Calculated properties

Cr replacing Al (Cr_Al) in L12 scandium trialuminide was studied in GGA-PBEsol (remark: not checked against measurements), where its strain derivative of the defect formation energy for uniaxial stress along [100] (tensile strain positive), maximum over defect orientations equals 3 meV/%.